When strontium yttrium oxide (SrY2O4) [Cmcm, no. 63] is calculated with r2SCAN+U, the magnetization M is 0.00 Bohr magnetons per atom.